r²SCAN predicts that a dilute Si solute in Pt1 Sc1 Zn1 in Cmcm, orthorhombic (remark: it replaces Zn) has a solution enthalpy at the solid solubility limit of 0.68 eV and a volume change of -1.8 Å³ per solute atom. r²SCAN gives a neutral Mo monovacancy in Chevrel-phase Mo₃Te₄ (at the Mo-rich extreme) an unrelaxed E_form of 2.44 eV and a change in net magnetic moment of 0.0 Bohr magnetons. DD-RSH-CAM predicts that Si vacancy in Ge5Si11 in Cm (site 2a at 1.0 0 0.5) has a (0/-) defect level above the top of the valence band of 0.58 eV, a (0/-) defect level below the bottom of the conduction band of 0.39 eV, a (-/2-) defect level above the top of the valence band of 0.90 eV and a (-/2-) defect level below the bottom of the conduction band of 0.08 eV. r2SCAN with HSE06 band edges predicts that F on O's site in Sc2TeO6 in P42/mnm (site 4f at 0.29 0.29 0) has a (+/-) defect level above the top of the valence band of 2.88 eV and a (+/-) defect level below the bottom of the conduction band of 1.46 eV. r2SCAN+rVV10 with HSE06 band edges predicts that a Cu-for-Zn substitution in Te1 Zn1 (in the growth limit that most favours this defect) has a defect formation energy at the valence band maximum (q = 0) of 0.67 eV and a defect formation energy at the valence band maximum (q = -1) of 0.91 eV. r²SCAN gives the Ga3 Ge2 Ir1 Sc1 Y2(011) surface in Amm2, orthorhombic (outermost layer Sc, subsurface Ge) a WF of 3.63 eV. r²SCAN gives the C1 Si1 Zr3(010) surface in Cmcm, orthorhombic (outermost layer half a layer of Si, subsurface 2 Zr) a direction-averaged surface stress (tensile positive) of 0.4 N/m. r²SCAN predicts that the O12 P4 Sn1(010) surface in Pbcn, orthorhombic (outermost layer SnP₂O₄, subsurface 2 O) has a change in distance of the outermost Sn atoms from the slab midplane on relaxation of -1.03 Å and a change in distance of the outermost P atoms from the slab midplane on relaxation of -0.62 Å. r2SCAN+rVV10 with HSE06 band edges predicts that a W-for-Ta substitution in Cl3 I2 Ta1 in P1̄, triclinic has a photoluminescence linewidth at 300 K for recombination of a conduction-band electron with the defect in charge state +1 of 0.28 eV. r2SCAN+rVV10 with HSE06 band edges predicts that Cu vacancy in AgCuZnSnSe4 in I-4 has a (0/-) defect level above the top of the valence band of 0.03 eV and a (0/-) defect level below the bottom of the conduction band of 0.76 eV. r²SCAN gives a random alloy of AlNbₓTa₁₋ₓO₄ (x = 0.1) in C2/m, monoclinic a formation energy from the elements of -3.19 eV per atom. HSE predicts that a random alloy of SrHfₓSn₁₋ₓO₃ (x = 0.125) in I4/mcm, tetragonal (remark: The cell didn't keep the structure that is given, since the atoms of one kind of site moved 0.32 Å together, so its values are those of a distorted form) has a theoretical SOC-corrected band gap of 3.89 eV and a theoretical smallest direct band-gap energy Eg,dir of 4.04 eV. r²SCAN predicts that the (0001) surface of ilmenite-type ZnSnO3 in R-3 (ending in Zn over 3 O) has an E_surf of 0.56 J m-2. HSE predicts that the complex formed by a C-for-B substitution and a Be-for-B substitution in cubic BN has an association energy for Fermi energy at the valence band edge (positive means attraction) of 0.82 eV, an association energy for Fermi energy at mid-gap (positive means attraction) of 0.82 eV, an association energy for Fermi energy at the conduction band edge (positive means attraction) of -0.20 eV and an association energy for neutral pair from neutral constituents (positive means attraction) of 6.10 eV. HSE predicts that MnSe5 in P2/m has a theoretical monolayer bandgap Eg of 0.80 eV. r²SCAN predicts that the Au1 Ga1 V1(101) surface in P4/nmm, tetragonal (outermost layer Au, subsurface V) has an E_surf of 1.57 J m-2. r²SCAN predicts that the P2 Pr1 Rh2(100) surface in P4/nmm, tetragonal (outermost layer P2 Pr1 Rh2, subsurface P2 Pr1 Rh2) has a direction-averaged surface stress (tensile positive) of 2.4 N/m. r2SCAN+rVV10 predicts that the Ag1 As1 In2 Te2(001) surface in I4̄m2, tetragonal (outermost layer half a layer of Ag, subsurface Te, from the bulk band edges) has an ionisation energy of 4.85 eV. r²SCAN predicts that the Ba6 In5 N1(101̄1) surface in R3̄c, rhombohedral (outermost layer half a layer of N, subsurface In) has an E_surf of 0.59 J m-2. r2SCAN+rVV10 with HSE06 band edges gives a Mo-for-vanadium substitution in alpha-V₂O₅ in Pmmn, orthorhombic (remark: further charges may be stable) a zero-phonon line for hole capture in charge state 0 of 2.71 eV, a relaxation energy for hole capture in charge state 0 of 0.49 eV, an avg. phonon energy (h⁺ capture at q = 0) of 89 meV, a Huang–Rhys factor S (lower bound, hole capture, q = 0) of 5.5, a classical barrier height Eb for nonradiative h⁺ capture at q = 0 of 2.54 eV and a luminescence band maximum for radiative capture of a hole by the defect with charge 0 of 2.23 eV. r²SCAN gives the K₃NpO₄(OH)₂·2H₂O(001) surface in P2₁/c, monoclinic (outermost layer O₂H, subsurface H, from the bulk band edges) an ionisation energy of 5.92 eV. HSE gives C on Si's site next to interstitial N in diamond cubic Si in Fd-3m (remark: shallow levels aren't counted) a highest stable charge state of 1 e and a minimum stable defect charge q of -1 e. r2SCAN+rVV10 with HSE06 band edges predicts that an As-for-Te substitution in Al2 Te5 in C2/m, monoclinic (Wyckoff site 4i, x = 0.41, y = 0, z = 0.12) has a (0/-) defect level above the top of the valence band of 0.04 eV and a (0/-) defect level below the bottom of the conduction band of 1.38 eV. r2SCAN with HSE06 band edges gives interstitial Ta in BaTa2O6 in P-31m a zero-phonon line for hole capture in charge state +4 of 3.29 eV, a relaxation energy for hole capture in charge state +4 of 1.11 eV, an avg. phonon energy (h⁺ capture at q = +4) of 80 meV, a classical barrier height Eb for nonradiative h⁺ capture at q = +4 of 1.06 eV, a luminescence band maximum for radiative capture of a hole by the defect with charge +4 of 2.17 eV and a luminescence band width at 300 K for capture of a hole by the defect with charge +4 of 0.73 eV.